{"formula": "NiGe", "case": "thin film exposing the (10-10) face, about 10 Å thick, with Pd for the outermost Ni", "xc": "GGA-PBEsol", "electronic DOS in a window of about ±0.2 eV centered on the Fermi energy [states/eV per atom]": 0.584}
{"formula": "ZnGeN2", "sg": "I-42d", "case": "neutral O interstitial, 32-atom cell, from the pure elements", "xc": "PBEsol+D3", "remark": "doubtful: it includes the strain energy of another functional's geometry", "ΔEf [eV]": 1.7}
{"formula": "TiHf4C5 (1 0 0)", "sg": "I4/m", "case": "3.6 Å film", "xc": "SG4", "remark": "doubtful", "electronic DOS in a window of about ±0.2 eV centered on the Fermi energy [states/eV per atom]": 0.265}
{"formula": "SnBa4F10 (1 0 1)", "sg": "I4/m", "case": "10.3 Å film", "xc": "GGA-PBEsol", "E_vac − E_CBM [eV]": 0.8}
{"formula": "Ti2ZrHfAs2", "sg": "I4mm", "xc": "r²SCAN", "electronic DOS in a window of about ±0.4 eV centered on the Fermi energy [states/eV per atom]": 0.530}
{"formula": "YTa2Ge2", "sg": "I4/mmm", "xc": "GGA-PBEsol", "remark": "doubtful: it relaxed to a cell whose proportions differ from the given one's by over 8%", "electronic DOS in a window of about ±0.4 eV centered on the Fermi energy [states/eV per atom]": 0.317}
{"formula": "AlMnCrTi (1 1 0)", "sg": "F-43m", "case": "6.3 Å film", "xc": "LDA", "electronic DOS in a window of about ±0.2 eV centered on the Fermi energy [states/eV per atom]": 1.191, "degree of spin polarisation around EF [%]": -17.65, "largest on-site spin moment [μB]": 3.011}
{"formula": "Al2PAs", "sg": "P3m1", "case": "neutral arsenic-site vacancy (site 4 of 4), 64-atom cell", "xc": "HSE06", "remark": "doubtful", "computed largest Eg near the Fermi energy [eV]": 0.794, "total spin magnetic moment of the cell [μB]": 0.500, "largest on-site spin moment [μB]": 0.041}
{"formula": "AlGa7N6P2", "sg": "Pm", "xc": "HISS", "computed largest Eg near the Fermi energy [eV]": 1.024, "computed electronic gap between occupied and empty levels [eV]": 1.024}
{"formula": "Bi5PtSr8", "sg": "I-4", "case": "neutral bismuth-site vacancy (site 2 of 2), 28-atom cell, from the pure elements", "xc": "HSE06", "remark": "doubtful: it includes the strain energy of another functional's geometry", "ΔEf [eV]": 1.1}
{"formula": "OsCs2O4", "sg": "I-42m", "xc": "GGA-PBEsol", "arithmetic mean of the Voigt and Reuss shear moduli [GPa]": 2.86, "VRH Young's modulus [GPa]": 8.07, "elastic constant C11 [GPa]": 25.10, "elastic constant C12 [GPa]": 12.61, "elastic constant C13 [GPa]": 11.01, "elastic constant C33 [GPa]": 17.69}
{"formula": "HfFePd6", "sg": "P4/mmm", "case": "neutral Pd vacancy (next to 4 Hf and 8 Pd), 32-atom cell", "xc": "GGA-PBEsol", "mean outward relaxation of the nearest neighbours around the defect [Å]": -0.039, "largest host-atom relaxation distance [Å]": 0.054}
{"formula": "Ca2PN3 (0 0 1)", "sg": "Cmce", "case": "5.6 Å film", "xc": "HSE06", "computed bandgap energy [eV]": 3.1}
{"formula": "La2OS2", "sg": "Cmc21", "xc": "SevenNet-l3i5 (machine-learned potential)", "atomic volume [Å³ per atom]": 23}
{"formula": "TaCs2SI5", "sg": "I4mm", "case": "bromine-for-sulfur substitution, 1 in 4", "xc": "GGA-PBEsol", "remark": "doubtful", "total spin magnetic moment of the cell [μB]": 0.410, "largest on-site spin moment [μB]": 0.162}
{"formula": "Ir8BaP4", "sg": "P-1", "xc": "r²SCAN", "electronic DOS in a window of about ±0.4 eV centered on the Fermi energy [states/eV per atom]": 0.391}
{"formula": "HfSc2P2", "sg": "P4/mbm", "xc": "N12-SX", "electronic DOS in a window of about ±0.4 eV centered on the Fermi energy [states/eV per atom]": 0.508}
{"formula": "Cs2TeI4", "sg": "I4/mmm", "case": "neutral Cs vacancy, 28-atom cell", "xc": "r2SCAN+D3(BJ)-ATM", "total spin magnetic moment of the cell [μB]": 1, "largest on-site spin moment [μB]": 0.111}
{"formula": "Al8Cu3Ag2", "sg": "Cmmm", "case": "indium-for-silver substitution, 1 in 4", "xc": "SCAN+rVV10", "remark": "doubtful: it includes the strain energy of another functional's geometry", "substitutional energy [eV]": 1.5}
{"formula": "CrHf2Si2 (1 0 0)", "sg": "P4/mbm", "case": "12.8 Å film", "xc": "r²SCAN", "remark": "doubtful: it includes the strain energy of another functional's geometry", "surface formation energy [J/m²]": 2.2}
{"formula": "HgCu2SiS4", "sg": "Pmn21", "xc": "HSE06", "computed largest Eg near the Fermi energy [eV]": 1.640, "computed electronic gap between occupied and empty levels [eV]": 1.640}
{"formula": "CoRhRu (1 1 0)", "sg": "I4mm", "case": "9.3 Å film", "xc": "HISS", "remark": "doubtful", "vacuum work function [eV]": 4.3}
{"formula": "Ta8Ti (1 0 0)", "sg": "I4/mmm", "case": "9.8 Å film", "xc": "HSEsol", "remark": "doubtful: it includes the strain energy of another functional's geometry", "surface formation energy [J/m²]": 2.7}
{"formula": "AuPdLa2Mg4", "sg": "Amm2", "case": "platinum-for-gold substitution, 1 in 4", "xc": "HISS", "electronic DOS in a window of about ±0.4 eV centered on the Fermi energy [states/eV per atom]": 0.462}
{"formula": "Hg2SSe (1 1 0)", "sg": "I-42d", "case": "6.4 Å film", "xc": "GGA-PBEsol", "surface formation energy [J/m²]": 0.3}
{"formula": "LaScPd6", "sg": "P4/mmm", "case": "In substituting for Pd (next to 8 Pd and 4 Sc), 1 in 24", "xc": "optB88-vdW", "electronic DOS in a window of about ±0.4 eV centered on the Fermi energy [states/eV per atom]": 0.230}
{"formula": "Pt2Mo (1 1 0)", "sg": "Immm", "case": "6.8 Å film", "xc": "PBEsol+DMFT", "max. long-lived d moment (PM state) [μB]": 0.263, "maximum short-time (τ = 0) d-shell moment [μB]": 1.853, "m*/m_band": 1.125}
{"formula": "CrYLaN4 (1 1 0)", "sg": "P21/m", "case": "7.6 Å film", "xc": "HSE06", "computed Eg^dir [eV]": 2.375}
{"formula": "Ni7AgB4", "sg": "Amm2", "case": "far pair", "xc": "AM05", "electronic DOS in a window of about ±0.4 eV centered on the Fermi energy [states/eV per atom]": 0.569}
{"formula": "PdMn2Sc3Ge3 (0 1 0)", "sg": "Amm2", "case": "16.9 Å film", "xc": "MACE-MPA-0 (machine-learned potential)", "remark": "not the ground state", "surface formation energy [J/m²]": 1.6}
{"formula": "LiFeSnPbO6", "sg": "R3", "xc": "SCAN", "remark": "doubtful: it includes the strain energy of another functional's geometry", "energy relative to the composition-weighted average of LiFePb2O6 and LiFeSn2O6 in their R3 forms [meV atom⁻¹]": 18.68}
{"formula": "IrRuMo4Ta2", "sg": "Pmmm", "xc": "GGA-PBEsol", "electronic DOS in a window of about ±0.4 eV centered on the Fermi energy [states/eV per atom]": 1.003, "arithmetic mean of the Voigt and Reuss shear moduli [GPa]": 115.2, "VRH Young's modulus [GPa]": 304.2, "max. Γ phonon freq. (computed cell) [cm-1]": 279.6, "Poisson's ratio (Hill)": 0.320, "longitudinal wave velocity of the polycrystalline aggregate [km/s]": 5.605}